crystal  case  method  remark  result
amorphous Ga-Zn-O with Ga:Zn = 1:5  O atom (bonded to 3 Zn; 3.62 Å from the defect) at an O vacancy (charge 0; the missing O was bonded to 4 Zn; nearest metals Zn at 1.5 Å, Zn at 1.7 Å, Zn at 2.4 Å, Zn at 2.9 Å and Zn at 3.0 Å)  HSE06 on r²SCAN geometries  such values missed their lab check; a learned potential made the glass; includes a lasting rearrangement of the glass  ¹⁷O quadrupolar coupling constant C_Q 4.15 MHz
amorphous In-Ga-O with In:Ga = 3:1  O atom (bonded to 2 In and 1 Ga at 1.81 to 2.13 Å), defect-free, quenched sample 7  HSE06 on r²SCAN geometries  such values missed their lab check; a learned potential made the glass  ¹⁷O quadrupolar coupling constant C_Q 5.19 MHz
amorphous In-Ga-Zn-O (In:Ga:Zn = 2:3:1)  O atom (bonded to 1 In, 2 Ga and 1 Zn; 3.53 Å from the defect) at interstitial H (charge -1; as a hydroxyl; nearest metals Ga at 2.5 Å, In at 2.7 Å, In at 2.8 Å, In at 3.0 Å and Ga at 3.0 Å)  HSE06 on r²SCAN geometries  such values missed their lab check; a learned potential made the glass; it may ionize in a larger cell; metals trap two of the electrons, and in HSE06 such forms are almost never as stable as charge +1  ¹⁷O quadrupolar coupling constant C_Q -3.46 MHz
amorphous In-Ga-O with In:Ga = 1:5  O atom (bonded to 3 Ga; 2.87 Å from the defect) at an O vacancy (charge 0; the missing O was bonded to 3 Ga; nearest metals Ga at 1.4 Å, Ga at 1.7 Å, Ga at 2.1 Å, Ga at 3.1 Å and Ga at 3.6 Å)  r²SCAN  such values missed their lab check; a learned potential made the glass  ¹⁷O quadrupolar coupling constant C_Q 5.65 MHz; asymmetry parameter η of the electric field gradient tensor 0.20
amorphous In-Ga-Zn-O (In:Ga:Zn = 3:1:2)  O atom (bonded to 4 In; 2.32 Å from the defect) at an O vacancy with one H 3.6 Å away (charge -1; as H on metal; the missing O was bonded to 3 In and 1 Ga; the metals nearest to the vacant site are Zn at 1.5 Å, Ga at 1.6 Å, In at 2.5 Å, Zn at 2.8 Å and Zn at 3.5 Å)  r²SCAN  such values missed their lab check; a learned potential made the glass; it may ionize in a larger cell; metals trap two of the electrons, and in HSE06 such forms are almost never as stable as charge +1  ¹⁷O quadrupolar coupling constant C_Q 1.72 MHz; asymmetry parameter η of the electric field gradient tensor 0.67
amorphous Ga-Zn-O with Ga:Zn = 2:1  O atom (bonded to 2 Ga and 1 Zn; 2.62 Å from the defect) at an O vacancy holding one H (charge -1; as H on metal; the missing O was bonded to 2 Ga and 2 Zn; nearest metals Ga at 1.8 Å, Zn at 2.1 Å, Zn at 2.1 Å, Ga at 2.4 Å and Ga at 3.3 Å)  LAK on r²SCAN geometries  such values missed their lab check; a learned potential made the glass; metals trap two of the electrons; includes a lasting rearrangement of the glass  ¹⁷O quadrupolar coupling constant C_Q 4.59 MHz
amorphous In-Ga-Zn-O (In:Ga:Zn = 1:1:4)  O atom (bonded to 1 In, 1 Ga and 2 Zn at 1.87 to 2.28 Å), defect-free, quenched sample 6  r²SCAN  such values missed their lab check; a learned potential made the glass  ¹⁷O quadrupolar coupling constant C_Q 1.54 MHz; asymmetry parameter η of the electric field gradient tensor 0.62
amorphous In-Ga-Zn-O (In:Ga:Zn = 2:1:1)  O atom (bonded to 3 In and 1 Ga at 1.95 to 2.26 Å), defect-free, quenched sample 8  HSE06 on r²SCAN geometries  such values missed their lab check; a learned potential made the glass; the sign means little, as η is near 1  ¹⁷O quadrupolar coupling constant C_Q -2.04 MHz
amorphous Ga-Zn-O with Ga:Zn = 1:2  O atom (bonded to 3 Ga and 1 Zn at 1.88 to 2.12 Å), defect-free, quenched sample 4  HSE06 on r²SCAN geometries  such values missed their lab check; a learned potential made the glass  ¹⁷O quadrupolar coupling constant C_Q 2.98 MHz
amorphous In-Ga-Zn-O (In:Ga:Zn = 4:1:1)  O atom (bonded to 2 In and 1 Ga; 3.64 Å from the defect) at an O vacancy (charge 0; the missing O was bonded to 4 In; nearest metals In at 1.9 Å, In at 2.2 Å, In at 2.3 Å, In at 2.7 Å and In at 3.9 Å)  r²SCAN  such values missed their lab check; a learned potential made the glass  ¹⁷O quadrupolar coupling constant C_Q 6.06 MHz; asymmetry parameter η of the electric field gradient tensor 0.51
amorphous In-Ga-Zn-O (In:Ga:Zn = 5:1:3)  O atom (bonded to 3 In at 2.05 to 2.16 Å), defect-free, quenched sample 6  HSE06 on r²SCAN geometries  such values missed their lab check; a learned potential made the glass  ¹⁷O quadrupolar coupling constant C_Q 5.93 MHz
amorphous In2O3  O atom (bonded to 4 In; 2.88 Å from the defect) at interstitial H (charge +1; as a hydroxyl; nearest metals In at 2.5 Å, In at 2.6 Å, In at 2.7 Å, In at 2.8 Å and In at 3.0 Å)  HSE06 on r²SCAN geometries  such values missed their lab check; a learned potential made the glass  ¹⁷O quadrupolar coupling constant C_Q -1.66 MHz